Simulation summary

Calculations on triclinic Cu5In2Al3O10 [P-1, No. 2] with r2SCAN yield a magnetization M of 0.00 μB per atom.
With r²SCAN, we obtain for a crystal of GaAs grown at anion share 0.55 and a temperature of 600 °C, with zinc doping of 10^18.94 per cm³ (remark: an upper limit) a decimal logarithm of the compensation charge density in cm⁻³ of 12.
Calculations on LaIrIn [Pnma] with r2SCAN yield a volume per atom of 23.2 Å^3/atom.
Calculations on trigonal RbAlP2O6F2 [P-3m1, No. 164] with r2SCAN yield an EST(h⁺) of 0.54 eV and a hole polaron level above the VBM of 1.93 eV.
Calculations on Gd4RuP3 [Pm-3m] with r2SCAN yield an enthalpy of formation of -1.15 eV atom⁻¹.
With HSE06, we obtain for monoclinic TlSbF8 [P21, No. 4] a calculated direct band gap of 3.90 eV.
Calculations on the (001) surface of Rh(AsF6)F2 [P-1] with r²SCAN+rVV10 yield an ionization energy of 8.75 eV.
With r²SCAN+rVV10, we obtain for hexagonal hafnium disulfide [P63/mmc, No. 194] a volume per atom of 22.3 Å^3/atom.
Calculations on Mg2Hf3 [P-3m1] (face: (0 0 1)) with PET-OMat, on slabs that it relaxed and DFT didn't yield a ⟨γ⟩_Wulff (MLIP-only slab relaxation) of 1.04 J/m2, a percentage of total facet area on the dominant form of the equilibrium habit, from slabs relaxed by a machine-learned force field (MLFF) alone of 39 %, a flatness of the equilibrium crystal shape from slabs relaxed only with a machine-learned interatomic potential of 1.69, a Wulff shape elongation (slabs relaxed with an MLIP only) of 1, a Wulff shape sphericity from slabs relaxed only with a machine-learned potential of 0.89 and a {001} area fraction of the Wulff shape (slabs relaxed by MLIP only) of 39 %.
Calculations on orthorhombic CuRhSnS4 [Imma, No. 74] with r2SCAN yield a G of 48 GPa and a modulus of elasticity of 124 GPa.
With r²SCAN+rVV10, we obtain for trigonal ZrSi2N4 [P-3m1, No. 164] an enthalpy of formation of -1.27 eV atom⁻¹.
With HSE06 defect energies with PBEsol spin-orbit shift, we obtain for Cd-doped (10^16.25 cm⁻³) GaSe alloyed with 30% InSe and grown at 460 °C with an anion share of 1 an acceptor binding energy of 0.221 eV.